With PBEsol, we obtain for lithium lanthanum bismuth selenide (Li2LaBiSe4) (P2/m, no. 10) an energy of formation of -1.2 eV per atom.
With optB88-vdW, we obtain for CrIr intermetallic (Pmma, no. 51) (remark: doubtful: it includes the strain energy of another functional's geometry) an energy of formation of -0.2 eV per atom.